revTPSS run on trigonal CoNiW2P4 [#164], neutral point defect V_W, 32-atom cell, from the pure elements (remark: doubtful: it includes the strain energy of another functional's geometry) finished: ΔEf = 2.84 eV
HSE06 run on trigonal Ni3Au3InSn5 [#156], neutral point defect Au_Ni (site 2 of 3), 36-atom cell, from the pure elements (remark: doubtful: it includes the strain energy of another functional's geometry) finished: ΔEf = 0.59 eV
PBEsol run on monoclinic Sc2GeO5 [#15], neutral point defect V_O (site 7 of 8), 48-atom cell, from the pure elements finished: ΔEf = 6.62 eV
PBEsol run on rhombohedral HfNiSi [#166], neutral point defect V_Ni (7-fold site), 36-atom cell, from the pure elements finished: ΔEf = 1.44 eV
r²SCAN+rVV10 run on tetragonal Sr4RuFe3O12 [#123], neutral point defect O_i, 40-atom cell, from the pure elements finished: ΔEf = 4.50 eV
r2SCAN run on monoclinic HfTa5W6 [#12], neutral point defect O_i, 24-atom cell, from the pure elements finished: ΔEf = -3.38 eV
PBEsol run on monoclinic SrLa2Ag2Al7 [#12], neutral point defect V_La, 36-atom cell, from the pure elements finished: ΔEf = 2.76 eV
optPBE-vdW run on hexagonal ZrCr6P4 [#187], neutral point defect C_i, 33-atom cell, from the pure elements (remark: doubtful: it includes the strain energy of another functional's geometry) finished: ΔEf = 2.17 eV
PBEsol run on orthorhombic ordered Sn2SbTe0.5Se0.5 [#42], neutral point defect V_Sb, 32-atom cell, from the pure elements finished: ΔEf = 0.79 eV
OFR2 run on rhombohedral ordered GaP0.625As0.375 [#160], neutral point defect V_P (site 4 of 5), 48-atom cell, from the pure elements (remark: doubtful: it includes the strain energy of another functional's geometry) finished: ΔEf = 3.72 eV
r²SCAN+SOC run on tetragonal Ti2Ir2In [#127], neutral point defect In_Ir, 40-atom cell, from the pure elements finished: ΔEf = 1.55 eV
PBEsol run on hexagonal Fe3In [#194], neutral point defect Fe_In, 24-atom cell, In-rich finished: ΔEf = 1.08 eV
r2SCAN run on GaAl3P3As [Pm], neutral As vacancy, 32-atom cell, from the pure elements finished: ΔEf = 4.06 eV
r²SCAN+rVV10 run on trigonal RhCoCu2Al6 [#156], neutral point defect Co_Al (next to 6 Al, 4 Cu and 1 Rh), 30-atom cell, from the pure elements finished: ΔEf = 1.49 eV
PBEsol run on tetragonal Ni2AgAl3 [#123], neutral point defect Ni_Ag, 24-atom cell, from the pure elements finished: ΔEf = -0.55 eV
PBEsol run on tetragonal La2Pd4Zn3In [#115], neutral point defect V_Pd (site 2 of 3), 30-atom cell, from the pure elements finished: ΔEf = 1.51 eV
PET-OMat-S (machine-learned potential) run on TaMoS3Se [P-3m1], neutral Se vacancy, 36-atom cell, from the pure elements (remark: doubtful: it includes the strain energy of another functional's geometry) finished: ΔEf = 2.56 eV
PBEsol run on trigonal Na2BeGeAs2 [#156], neutral point defect V_As (next to 3 Ge), 54-atom cell, from the pure elements finished: ΔEf = 2.04 eV
SevenNet-0 (machine-learned potential) run on monoclinic ordered W0.75Mo0.25S0.25Se1.75 [#6], neutral point defect V_W (site 2 of 3), 24-atom cell, from the pure elements (remark: doubtful: it includes the strain energy of another functional's geometry) finished: ΔEf = 3.59 eV
optB86b-vdW run on Hf6CuGa2 [P-62m], neutral Ga-on-Hf antisite (14-fold site), 27-atom cell, from the pure elements (remark: doubtful: it includes the strain energy of another functional's geometry) finished: ΔEf = -0.28 eV
mBEEF run on B6P5As [Cm], neutral P vacancy (site 4 of 5), 24-atom cell, from the pure elements (remark: doubtful: it includes the strain energy of another functional's geometry) finished: ΔEf = 4.67 eV
MS0 run on tetragonal ScZr9In2 [#123], neutral point defect Zr_In, 24-atom cell, from the pure elements (remark: doubtful: it includes the strain energy of another functional's geometry) finished: ΔEf = 1.85 eV
PBEsol run on tetragonal BaLa4 [#139], neutral point defect Ba_La (next to 12 La), 25-atom cell, La-rich finished: ΔEf = 0.27 eV
r²SCAN+D3(BJ)-ATM run on Mg3Zn4S2Se5 [R3m], neutral Mg vacancy (next to 3 S and 1 Se), 42-atom cell, from the pure elements finished: ΔEf = 6.43 eV